Compound & Symmetry & Theory & Shear modulus (Hill average) [GPa] & Young's modulus (Hill average) [GPa] & Highest zone-centre vibration of the computed cell [cm⁻¹] & Energy of mixing from PtNiCu2 and PtNiRu2 in the P4mm structure [meV/atom] & Poisson's ratio (Hill average) & Longitudinal speed of sound in a polycrystal [km/s] \\
\hline
Pt2Ni2Cu3Ru & #107 & MACE-MPA-0 (machine-learned potential) & 75.48 & 199.8 & 229.3 & 99.84 & 0.324 & 4.758 \\